With DFT (PBEsol), we obtain for Ti incorporated on the W sublattice (Ti_{W}) in WAl₁₂ (space group Im3̄) (sublattice concentration 1/4) a density of states N(E) averaged over approximately E_F ± 0.4 eV of 0.412 states/eV per atom.
Calculations on Ag incorporated on the Pd sublattice (Ag_{Pd}) in PdAl₂ (space group Fm3̄m) (sublattice concentration 1/8) with DFT (r2SCAN) yield a density of states N(E) averaged over approximately E_F ± 0.4 eV of 0.369 states/eV per atom.
With DFT (PBEsol), we obtain for Sb incorporated on the Nb sublattice (Sb_{Nb}) in A15 niobium-tin (space group Pm3̄n) (sublattice concentration 1/24) a density of states N(E) averaged over approximately E_F ± 0.4 eV of 0.932 states/eV per atom.
With DFT (PBEsol), we obtain for Ca₆LaTe₈ (space group I4/mmm) a density of states N(E) averaged over approximately E_F ± 0.4 eV of 0.371 states/eV per atom.
Calculations on neutral La on the Ta site (La_{Ta}) in LaTa₂Ir₂ (space group I4/mmm) (supercell size: 25 atoms) with DFT (r2SCAN) yield a density of states N(E) averaged over approximately E_F ± 0.4 eV of 0.563 states/eV per atom.
Calculations on Fe incorporated on the W sublattice (Fe_{W}) in WRh₃ (space group P6₃/mmc) (sublattice concentration 1/6) with hybrid DFT (HSE06) yield a density of states N(E) averaged over approximately E_F ± 0.4 eV of 0.512 states/eV per atom, a spin polarization near the Fermi level of 15.22 %, a total spin magnetic moment of the cell of 6.798 μB and a largest on-site spin moment of 3.804 μB.
With HISS, we obtain for Ca₅Bi₃O₁₂ (space group P6̄2m) a density of states N(E) averaged over approximately E_F ± 0.4 eV of 0.110 states/eV per atom.
Calculations on La₃Ru₂Zn₉ (space group C2/m) with DFT (PBEsol) yield a density of states N(E) averaged over approximately E_F ± 0.4 eV of 0.623 states/eV per atom.
With DFT (r2SCAN), we obtain for a neutral Pd vacancy defect (Vac_{Pd}) in Pt₂Pd (space group I4/mmm) (supercell size: 27 atoms) a density of states N(E) averaged over approximately E_F ± 0.4 eV of 1.412 states/eV per atom.
With r2SCAN+SOC, we obtain for Ba4O3 (space group R-3m) a density of states N(E) averaged over approximately E_F ± 0.4 eV of 0.388 states/eV per atom.
Calculations on Se substituting for P (site 1 of 3) in Zr2Co12P7 (space group P-6) (1 in 14) with DFT (r2SCAN) yield a density of states N(E) averaged over approximately E_F ± 0.4 eV of 0.426 states/eV per atom, a total spin magnetic moment of the cell of 15.56 μB and a largest on-site spin moment of 1.290 μB.
With DFT (r2SCAN), we obtain for C incorporated on the B sublattice (C_{B}) in AlB2-type scandium diboride (sublattice concentration 1/16) a density of states N(E) averaged over approximately E_F ± 0.4 eV of 0.272 states/eV per atom.